exit-channel complex of the gas-phase WOF$_{4}$ + Al(C$_{2}$H$_{5}$)$_{3}$ → WO(C$_{2}$H$_{5}$)F$_{3}$ + Al(C$_{2}$H$_{5}$)$_{2}$F ligand exchange, singlet by PBE0-D3(BJ)//ωB97X-D3(BJ) (remark: not checked against measurements) => enthalpy at 298 K relative to the separated reactants -168.5 kJ/mol
isolated Sb adatom at the B-type step (triangular microfacet) on Rh(111) by transition-state theory on r2SCAN+rVV10 with PBEsol's prefactor (remark: this method missed its lab check on barriers; the slab's magnetism may be an artefact) => rate per path of hopping on the terrace (25 °C) 1.2e+08 s⁻¹, rate per path of hopping on the terrace (100 °C) 8.3e+08 s⁻¹, rate per path of hopping on the terrace (250 °C) 7.8e+09 s⁻¹, rate per path of hopping on the terrace (400 °C) 2.7e+10 s⁻¹
a-SiO$_{2}$ (4.1 OH/nm²), band of the Hf-N stretch of N bonded to two C and Hf (mixed with the skeletal bend at N bonded to two C and Hf; N-C stretch of CH2 bonded to C and N; the lower in wavenumber of 2 such; 2 modes per cell) at the reacting site before the step O-H* + O-Hf(NEtMe)3* → (O)2Hf(NEtMe)2* + HNEtMe (earlier: Hf(NEtMe)4 binds at O-H and loses NEtMe as HNEtMe), 1.5 nm² cell by rev-vdW-DF2 (remark: such values missed their lab check in r2SCAN+rVV10; one small patch, and a learned potential made the glass) => harmonic wavenumber (intensity-weighted mean) 501 cm-1
β-Si$_{3}$N$_{4}$(0001) surface terminated with 6.0 NH$_{2}$ and 6.0 NH per nm², band of the antisymmetric Si-N stretch of N bonded to Hf and two Si (one mode per cell) at the reacting site before the step N-HfCl3* + N2H4 → N-HfCl2(NHNH2)* + HCl (earlier: HfCl4 binds at N-H and loses Cl as HCl), 1.5 nm² cell by GGA-PBEsol (remark: not checked against measurements) => infrared intensity (per cell, field normal to the surface) 55 km/mol
reaction IrCp(CO)2* → Ir(CO)2* + (Cp)* on Ir(111) precovered with 3.7 NH per nm², 1.61 nm² cell by harmonic transition-state theory on rev-vdW-DF2 (remark: this method missed its lab check on clean surfaces' barriers; an adsorbate's ring lies on the surface, and has nearly left its metal; the layer has a lower arrangement that the search missed; the search may have missed a lower arrangement of the layer; may be too fast, as any rise to the separated fragments isn't counted) => log10 of the forward rate constant in s⁻¹ (200 °C) 9.3, log10 of the forward rate constant in s⁻¹ (300 °C) 10.1, log10 of the forward rate constant in s⁻¹ (400 °C) 10.7
bare (111)-oriented aluminum surface, Cl atom (bonded to Al of the surface; one of 2 alike) of reacted Cl2 (split into 2 × Cl (on Al)), coverage 0.91 per nm² by r2SCAN ΔSCF on r2SCAN+rVV10 geometries (remark: not checked against measurements; other products may be lower) => core-level Cl 2p3/2 binding-energy shift (relative to Cl bonded to Cl in gaseous Cl2, after adding the adsorbate-free surface's work function) -5.81 eV, initial-state part of the Cl 2p3/2 shift (relative to Cl bonded to Cl in gaseous Cl2, after adding the adsorbate-free surface's work function) -2.78 eV, final-state (screening) part of the Cl 2p3/2 shift (relative to Cl bonded to Cl in gaseous Cl2, after adding the adsorbate-free surface's work function) -3.03 eV
amorphous GaZnO_x (Ga/Zn = 2/1), Zn atom (bonded to 4 O; 3.55 Å from the defect) at interstitial H (charge -1; as H on metal; nearest metals Zn at 1.6 Å, Ga at 1.9 Å, Ga at 2.9 Å, Ga at 2.9 Å and Ga at 3.0 Å) by r²SCAN (remark: such values missed their lab check; a learned potential made the glass; usually not the lowest form at this charge) => quadrupole coupling C_Q of ⁶⁷Zn -11.2 MHz, field-gradient asymmetry η 0.62
transition state of the gas-phase ligand exchange Ni(CH2CHCH2)Cp + SiCl4 → NiCpCl + SiCl3CH2CHCH2, triplet path by ωB97X-D3(BJ) => Ni-C distance (breaking bond) 2.02 Å, Ni-C Mayer bond order (breaking bond) 0.97, Si-Cl distance (breaking bond) 2.08 Å, Si-Cl Mayer bond order (breaking bond) 1.03, Ni-Cl distance (forming bond) 2.56 Å, Ni-Cl Mayer bond order (forming bond) 0.27
4H-SiC (P63mc), S on C's site next to interstitial C, 4H polytype, charge +1, C1 symmetry by r²SCAN => bond length C-C (at the defect) 1.417 Å, net spin moment 1 μB
antimony telluride, primary knock-on tellurium atom, tetradymite structure, bonded to 6 Sb, 140-atom cell at 0 K, at r2SCAN+rVV10's lattice, kicked about 3° off [0001], 48° from pointing at a bonded neighbour, on a line that passes 2.4 Å from the Sb atom 2.1 Å ahead by r2SCAN molecular dynamics => greatest kinetic energy of any other atom (after a recoil of 6.91 eV) 0.5 eV, greatest kinetic energy of any other atom (after a recoil of 8.29 eV) 0.6 eV, greatest kinetic energy of any other atom (after a recoil of 9.95 eV) 0.7 eV, greatest kinetic energy of any other atom (after a recoil of 10.9 eV) 0.8 eV, greatest kinetic energy of any other atom (after a recoil of 11.9 eV) 0.7 eV
gaseous CaF, name: calcium monofluoride by binary-encounter-Bethe (BEB) theory on G0W0 levels//ωB97X-D3(BJ) (remark: not checked against measurements) => total electron-impact ionization cross section at 50 eV 5.48 Å², total electron-impact ionization cross section at 70 eV 5.32 Å², total electron-impact ionization cross section at 100 eV 4.91 Å², total electron-impact ionization cross section at 200 eV 3.76 Å², total electron-impact ionization cross section at 500 eV 2.20 Å², total electron-impact ionization cross section at 1000 eV 1.34 Å²
α-Ga$_{2}$O$_{3}$ (R-3c) with Ti at 3.12% of the Ga positions and a dopant density of 1.3 × 10²¹ /cm³, periodic array of neutral dopants, at the undoped r2SCAN lattice, site symmetry 1, no spin-orbit coupling by HSE06 on r2SCAN geometries (remark: not checked against measurements) => calculated band gap of the undoped host 4.616 eV